RuAl in Pm-3m, free-standing 0.63 nm thick (110) film, 3 atomic layers, with 7.9 O atoms/nm² adsorbed in an ordered layer on the top face, 300 K, current along [1-10] by RPBE on rescaled r²SCAN geometries (remark: not checked against measurements; functionals differ widely on its moments) -> ballistic conductance per width (Fermi level shifted by -0.2 eV) 6.68 G₀/nm, ballistic conductance per width (Fermi level shifted by -0.1 eV) 6.95 G₀/nm, ballistic conductance per width (Fermi level shifted by +0.1 eV) 5.96 G₀/nm, ballistic conductance per width (Fermi level shifted by +0.2 eV) 5.00 G₀/nm
CoSi in P213, free-standing 1.1 nm thick (100) film, 20 atomic layers, both faces Co/Si-terminated and cut 0.87 Å above the next Co/Si layer, 300 K, current along the more conductive in-plane <100> axis by PBEsol on rescaled r²SCAN geometries (remark: not checked against measurements; functionals differ widely on its moments) -> ballistic conductance per width 5.02 G₀/nm, ballistic conductance per cross-sectional area 0.355 ×10¹⁵ S/m², ratio to the bulk's ballistic conductance per area 4.69, ratio to the bulk's conductivity (at the same constant relaxation time) 3.69
Au in Fm-3m, free-standing 3.1 nm thick (100) film, 15 atomic layers, 300 K, current along [001] by RPBE on rescaled r²SCAN geometries (remark: not checked against measurements) -> ballistic conductance per width 33.3 G₀/nm, ballistic conductance per cross-sectional area 0.819 ×10¹⁵ S/m², ratio to the bulk's ballistic conductance per area 0.977, ratio to the bulk's conductivity (at the same constant relaxation time) 0.949
AlIr in #221, suspended (111)-oriented film, 0.43 nm in thickness,, 5-atomic-layer slab, Al termination on both surfaces, 300 K, current ∥ [10-1] by PBEsol + non-self-consistent spin-orbit coupling on rescaled r²SCAN geometries (remark: not checked against measurements; very sensitive to the Fermi level) -> ballistic conductance per width 4.10 G₀/nm, ballistic conductance per cross-sectional area 0.737 ×10¹⁵ S/m², ratio to the bulk's ballistic conductance per area 2.40, ratio to the bulk's conductivity (at the same constant relaxation time) 1.46
platinum monosilicide in #62, suspended (010)-oriented film, 0.9 nm in thickness,, [001] transport, 5 ML slab, 300 K by DFT-r2SCAN (remark: not checked against measurements) -> ballistic conductance per width 2.75 G₀/nm, ballistic conductance per cross-sectional area 0.236 ×10¹⁵ S/m², ratio to the bulk's ballistic conductance per area 0.603, ratio to the bulk's conductivity (at the same constant relaxation time) 0.297
Al in Fm-3m, free-standing 3.91 nm thick (111) film, 17 atomic layers, 300 K, current along [10-1] by DFT-r2SCAN (remark: not checked against measurements) -> ballistic conductance per width 57.5 G₀/nm, ballistic conductance per cross-sectional area 1.14 ×10¹⁵ S/m², ratio to the bulk's ballistic conductance per area 0.829, ratio to the bulk's conductivity (at the same constant relaxation time) 0.691
molybdenum in #229, suspended (100)-oriented film, 3.94 nm in thickness,, [001] transport, 25 ML slab, 300 K by PBEsol on rescaled r²SCAN geometries (remark: not checked against measurements) -> ballistic conductance per width 42.7 G₀/nm, ballistic conductance per cross-sectional area 0.847 ×10¹⁵ S/m², ratio to the bulk's ballistic conductance per area 0.645, ratio to the bulk's conductivity (at the same constant relaxation time) 0.452
elemental rhodium in #225, suspended (110)-oriented film, 2.29 nm in thickness,, [001] transport, 17 ML slab, 300 K by DFT-r2SCAN (remark: not checked against measurements; magnetic here, unlike the bulk, perhaps spuriously; functionals differ widely on its moments) -> ballistic conductance per width 46.6 G₀/nm, ballistic conductance per cross-sectional area 1.58 ×10¹⁵ S/m², ratio to the bulk's ballistic conductance per area 0.665, ratio to the bulk's conductivity (at the same constant relaxation time) 0.468, share of the ballistic conductance in the majority spin channel 60 %
WC in P-6m2, free-standing 2.41 nm thick (0001) film, 17 atomic layers, both faces W-terminated, 300 K, current along [1-100] by PBEsol on rescaled r²SCAN geometries (remark: not checked against measurements) -> ballistic conductance per width 10.9 G₀/nm, ballistic conductance per cross-sectional area 0.352 ×10¹⁵ S/m², ratio to the bulk's ballistic conductance per area 1.16, ratio to the bulk's conductivity (at the same constant relaxation time) 1.16
iridium in #225, suspended (111)-oriented film, 1.78 nm in thickness,, [10-1] transport, 8 ML slab, 300 K by DFT-r2SCAN (remark: not checked against measurements) -> ballistic conductance per width (Fermi level shifted by -0.2 eV) 42.1 G₀/nm, ballistic conductance per width (Fermi level shifted by -0.1 eV) 41.1 G₀/nm, ballistic conductance per width (Fermi level shifted by +0.1 eV) 39.0 G₀/nm, ballistic conductance per width (Fermi level shifted by +0.2 eV) 38.0 G₀/nm
elemental ruthenium in #194, suspended (11-20)-oriented film, 0.68 nm in thickness,, [0001] transport, 5 ML slab, 300 K by RPBE on rescaled r²SCAN geometries (remark: not checked against measurements; functionals differ widely on its moments) -> ballistic conductance per width (Fermi level shifted by -0.2 eV) 10.9 G₀/nm, ballistic conductance per width (Fermi level shifted by -0.1 eV) 11.8 G₀/nm, ballistic conductance per width (Fermi level shifted by +0.1 eV) 11.5 G₀/nm, ballistic conductance per width (Fermi level shifted by +0.2 eV) 12.4 G₀/nm
nickel disilicide in #225, suspended (111)-oriented film, 1.24 nm in thickness,, 12 atomic layers thick, terminated on each side by Si 0.78 Å above the next Ni plane before relaxation, current in the [10-1] direction at 300 K by DFT-r2SCAN (remark: not checked against measurements) -> ballistic conductance per width (Fermi level shifted by -0.2 eV) 5.98 G₀/nm, ballistic conductance per width (Fermi level shifted by -0.1 eV) 6.07 G₀/nm, ballistic conductance per width (Fermi level shifted by +0.1 eV) 9.50 G₀/nm, ballistic conductance per width (Fermi level shifted by +0.2 eV) 10.1 G₀/nm